[HSE06 hybrid DFT] YPd6Zn5 in Cmmm, (010) surface, 18.5 Å film: calculated bandgap = 0.00 eV